We ran r2SCAN+rVV10 with HSE06 band edges on a tetragonal Sn(110)/tetragonal LaOBr(001) stack (remark: this method failed a lab check: a barrier's change between two metals on one substrate) and found that its electron barrier is 2.01 eV and its hole barrier is 3.01 eV.
We ran DFT (r2SCAN) on VSn2 on AlN(000-1) and found that its interface energy is 1.86 J/m².
We ran DFT (r2SCAN) on ZrB12 on 4H-SiC(000-1) and found that its interface energy is 1.37 J/m².
When a rhombohedral PdCoO2(01-12)/tetragonal AgAlS2(101) junction is calculated with r2SCAN+rVV10 (remark: this method failed a lab check: work of separation), the work of separation is 1.56 J/m².
We ran DFT (r2SCAN) on largely disordered Al3Pt on amorphous Al2O3 with 2 O/nm² between them (remark: a learned potential made the glass) and found that its work function of the parted electrode is 4.324 eV and its unrelaxed work of separation is 2.399 J/m².
We ran r2SCAN with HSE06 band edges on the largely disordered AgNi–a-ZrO2 interface, with 7 interfacial O atoms per nm² (remark: a learned potential made the glass; doubtful) and found that its hole barrier is 2.245 eV.
We ran r2SCAN+rVV10 with HSE06 band edges on a monoclinic GdTaO4(010)/orthorhombic MgTi2O5(001) junction (remark: 4f levels left out) and found that its valence offset (film less substrate) is -0.45 eV and its conduction offset (film less substrate) is 0.70 eV.
We ran r2SCAN with hybrid band edges on an a-Tm0.7Sr0.3O1.35 gate dielectric on GaN (remark: a learned potential made the glass; 4f levels left out) and found that its hole barrier is 0.454 eV.
When Pm-3m MgPd(110) on Pa-3 PtP2(110) is calculated with r2SCAN+rVV10 (remark: this method failed a lab check: work of separation), the work of separation is 2.59 J/m².
When Au(111) on a BaO-ended cubic perovskite-type BaZrO3(001) substrate is calculated with r2SCAN+rVV10 (remark: this method failed a lab check: a work of adhesion's change between two substrates), the work of separation is 0.69 J/m², the work of adhesion (at most twice the metal's surface energy) is 0.69 J/m² and the contact angle is 116 degrees.
We ran DFT (r2SCAN) on Ni3B on β-Ga2O3(001) and found that its interface energy is 1.83 J/m².
We ran r2SCAN+rVV10 on a cubic V3Ge(100)/tetragonal Ba2OTe(001) junction and found that its shortest distance across is 2.77 Å and its interface dipole is 1.34 eV.
When a cubic NbIr3(111)/tetragonal ZnF2(101) stack is calculated with r2SCAN+rVV10 with HSE06 band edges (remark: this method failed a lab check: a barrier's change between two metals on one substrate), the electron barrier is 2.32 eV and the hole barrier is 3.84 eV.
We ran r2SCAN+rVV10 on a cubic PbSe(100)/cubic MgO(100) junction and found that its work of separation is 0.48 J/m², its shortest distance across is 3.12 Å and its interface dipole is -0.12 eV.
We ran r2SCAN+rVV10 on a cubic LaTe(100)/cubic ZrO2(111) junction and found that its shortest distance across is 2.31 Å and its interface dipole is -0.30 eV.
We ran hybrid DFT (HSE06) on O as an interstitial at the interface of NiSi(001) on Si(001) (1.12×10¹⁴ per cm²) (remark: another sort of site lies lower; an idealized interface; the same calculation in r2SCAN failed its lab check) and found that its shift of the electron barrier (doped less clean) is 0.00 eV.